VASP (PBEsol with hybrid band edges) run on crystal of CuI grown at anion share 0.6 and a temperature of 250 °C, with selenium doping of 10^16 per cm³ finished: log₁₀ of the hole density in cm⁻³ = 18.59, log₁₀(compensating charge density/cm⁻³) = 17.29, log₁₀ of the solubility C_sol in cm⁻³ = 15.36, chemical potential excess over saturation = 0.0334 eV
Our DFT code (r²SCAN) run on crystal of WSe2 grown at anion share 0.6 and a temperature of 1100 °C, with tantalum doping of 10^20.6 per cm³ finished: log₁₀ of the hole density in cm⁻³ = 20.60, EA − EV = 0.0911 eV, log₁₀ of the solubility C_sol in cm⁻³ = 21.02, chemical potential excess over saturation = -0.286 eV
VASP (PBEsol with hybrid band edges) run on crystal of MoS2 grown at anion share 0.85 and a temperature of 1100 °C, with niobium doping of 10^20.7 per cm³ finished: log₁₀ of the hole density in cm⁻³ = 20.70, EA − EV = 0.177 eV, log₁₀ of the solubility C_sol in cm⁻³ = 20.52, chemical potential excess over saturation = 0.126 eV
VASP (PBEsol with hybrid band edges) run on crystal of SnSe grown at anion share 1 and a temperature of 340 °C, with sodium doping of 10^18.92 per cm³ finished: log₁₀ of the hole density in cm⁻³ = 18.92, log₁₀(compensating charge density/cm⁻³) = 12.45, chemical potential excess over saturation = -0.171 eV
HSE06 defect energies with mass action run on WS2, doped with 10^20.7 cm⁻³ Nb, grown at 1050 °C with anion share 0.87 finished: log₁₀ of the hole density in cm⁻³ = 20.70, chemical potential excess over saturation = 0.0277 eV
VASP (PBEsol) run on 4H-SiC, doped with 10^20.1 cm⁻³ Al, grown at 1800 °C with anion share 0.8 and 10^0 bar of hydrogen (remark: hydrogen from H2 or its compound with the anion, whichever gives it the lower chemical potential) finished: log₁₀ of the hole density in cm⁻³ = 19.57, log₁₀(compensating charge density/cm⁻³) = 16, chemical potential excess over saturation = -0.204 eV
VASP (PBEsol) run on CuGaS2 with Be impurities at 10^18.5 cm⁻³, obtained under growth conditions of T = 500 °C, anion share 1 and Cu share 1 finished: log₁₀ of the hole density in cm⁻³ = 20.42, log₁₀(compensating charge density/cm⁻³) = 15.74, chemical potential excess over saturation = -0.263 eV
HSE (25% exact exchange, 33% in cubic BN) defect energies in mass action run on crystal of BP grown at anion share 0.35 and a temperature of 1100 °C, with beryllium doping of 10^19 per cm³ finished: log₁₀ of the hole density in cm⁻³ = 18.73, log₁₀ of the solubility C_sol in cm⁻³ = 18.99, chemical potential excess over saturation = 0.00458 eV
VASP (PBEsol) run on zinc-doped GaSb containing 40 mol% AlSb, with a dopant concentration of 10^17 cm⁻³, grown at 700 °C and anion share 0.4 finished: log₁₀ of the hole density in cm⁻³ = 17.64, EA − EV = 0.0184 eV, log₁₀(compensating charge density/cm⁻³) = 14.71, chemical potential excess over saturation = -1.13 eV
VASP (PBEsol with hybrid band edges) run on annealed Ga-doped Ge (Ga content 10^20.45 cm⁻³, growth temperature 900 °C, hydrogen pressure during growth 10^−4 bar, annealing temperature 600 °C) finished: log₁₀ of the hole density in cm⁻³ = 20.45, EA − EV = 0.00817 eV
HSE (33% exact exchange) defect energies in mass action run on GaSb, doped with 10^19.8 cm⁻³ Zn, grown at 700 °C with anion share 1 and 10^−1 bar of hydrogen, annealed at 400 °C finished: log₁₀ of the hole density in cm⁻³ = 19.80, log₁₀ of the solubility C_sol in cm⁻³ = 20.75, chemical potential excess over saturation = -0.445 eV
Our DFT code (r²SCAN) run on crystal of GaP grown at anion share 0.5 and a temperature of 500 °C, with beryllium doping of 10^18.7 per cm³ finished: log₁₀ of the hole density in cm⁻³ = 18.69, EA − EV = 0.0392 eV, chemical potential excess over saturation = -0.144 eV